## Ge(111) surface with H termination, reaction SiHCl3(g) + H* → SiHCl2* + HCl(g) (exchange with a surface group; the two bonds swap partners) at a surface Ge atom, 1.25 nm² cell
transition-state theory on ωB97M-V//r²SCAN+rVV10 results
remark: not checked against measurements
lg(r/s⁻¹) per free surface site, gas → TS, 1 Torr, 300 °C: -15.5
lg(r/s⁻¹) per free surface site, gas → TS, 1 Torr, 400 °C: -12.9
lg(r/s⁻¹) per free surface site, gas → TS, 1 Torr, 500 °C: -10.9
base-10 logarithm of the rate constant (s⁻¹) at 300 °C, with the adsorbed state as the initial state: -6.8
base-10 logarithm of the rate constant (s⁻¹) at 400 °C, with the adsorbed state as the initial state: -3.9
base-10 logarithm of the rate constant (s⁻¹) at 500 °C, with the adsorbed state as the initial state: -1.8

## the gas-phase oxidative addition NiCl2 + H2O → NiH(OH)Cl2
transition-state theory with Eckart tunneling on PBE0-D3(BJ)//ωB97X-D3(BJ) results
remark: the same calculation in ωB97M-V missed its lab check on rates; needs a change of spin, so may be far slower; may be far slower at low pressure; a path in another spin may be far faster
triplet-channel log₁₀[k∞(100 °C)/(cm³ molecule⁻¹ s⁻¹)]: -53.2
triplet-channel log₁₀[k∞(200 °C)/(cm³ molecule⁻¹ s⁻¹)]: -44.3
triplet-channel log₁₀[k∞(300 °C)/(cm³ molecule⁻¹ s⁻¹)]: -38.4
triplet-channel log₁₀[k∞(400 °C)/(cm³ molecule⁻¹ s⁻¹)]: -34.3

## surface reaction CH₃NH(a) → CH₃N(a) + H(a) on the N termination of ε-TaN(101̄1)
harmonic transition-state theory on RPBE//rev-vdW-DF2 results
base-10 logarithm of the forward reaction rate constant in s⁻¹ at 200 °C: 5.0
base-10 logarithm of the forward reaction rate constant in s⁻¹ at 300 °C: 6.5
base-10 logarithm of the forward reaction rate constant in s⁻¹ at 400 °C: 7.5
log10 of the site-normalized backward rate constant in s⁻¹ at unit coverages, 300 °C: -0.1

## ruthenium thermal ALD on Ru(101̄5), metal precursor dicarbonyl(cyclopentadienyl)(ethyl)ruthenium(II), co-reactant H₂O, doses: 10 Pa for 2 s then 100 Pa for 10 s, with 5 s purges
a mean-field microkinetic model on optB88-vdW//rev-vdW-DF2 (worse than guessing on published processes) results
remark: this model missed its lab check; every site acts as a step edge in the model; the precursor already loosens a ligand as it lands; the model has no sink for the precursor's carbon, so any that stays limits growth; no sign that the precursor is stable
maximum deposition temperature within the ALD window, scanned from 50 to 400 °C: 400 °C

## amorphous In-Ga-Zn oxide (In:Ga:Zn = 1:3:2), Ga atom (bonded to 4 O; 3.69 Å from the defect) at an O vacancy holding one H (charge -1; as H on metal; the missing O was bonded to 3 Ga; nearest metals Ga at 1.4 Å, In at 2.1 Å, Zn at 2.4 Å, Ga at 3.3 Å and Ga at 3.4 Å)
DFT (r2SCAN) results
remark: such values missed their lab check; a learned potential made the glass; metals trap two of the electrons, and in HSE06 such forms are almost never as stable as charge +1; the sign means little, as η is near 1
NQCC C_Q for Ga-71: -9.8 MHz
ηQ: 0.92

## gas-phase dissociative electron attachment e⁻ + BMe2(NHMe) → BMe(NHMe)⁻ + CH3
ωB97M-V//ωB97X-D3(BJ) results
remark: not checked against measurements
minimum energy thermochemically required for the reaction at 0 K: 4.39 eV

## a Si dangling bond (backed by two N and one O) near the interface of Si2N2O on Si(001), 3.4 Å into the amorphous Si2N2O from interface 2, total charge 0, reaction: Si-H → bare Si + H on a nearby anion
hybrid DFT (HSE06) results
remark: one path at one site in one model; a route with other bond changes is lower; not checked against measurements
ΔE‡ (forward): 2.94 eV
reverse energy barrier: 0.36 eV

## bond scission in adsorbed SiH₃OC(CH₃)(CHC(CH₃)(O)) yielding the adsorbates SiH₂OC(CH₃)(CHC(CH₃)(O)) and H on the Si-terminated (011) facet of PtSi (cell edges b < a < c)
optB88-vdW//rev-vdW-DF2 results
remark: the same calculation in rev-vdW-DF2 missed its lab check
apparent activation barrier, referenced to the gas-phase reactant: -2.12 eV